Simulation summary

linear response in r2SCAN predicts that Ga$_4$Ti$_2$Zr (space group No. 139) has an EPC constant λ calculated with r2SCAN of 0.44. linear response in r2SCAN gives Ru$_2$TaTi (space group No. 225) an EPC constant λ calculated with r2SCAN of 0.78.